Computed values

Crystal  Space group  Method  Result  experimental value
54R-zinc sulfide  -  DFT-r2SCAN  in-plane (ab) hole effective mass 1.1 m_0; hole mass parallel to the c-axis 2.5 m_0  ZnS (wurtzite, P63mc): hole mass 1.4 m_e (along c, A valence band); ZnS (α, P63mc): hole mass 0.5 m_e (in the basal plane)
RbSnPS₄  P2₁/m  r²SCAN+rVV10  hole effective mass at 6° from the a axis 0.55 m_0; b-axis hole mass mh,b 1.4 m_0; mh* (6° from c*) 5.8 m_0  -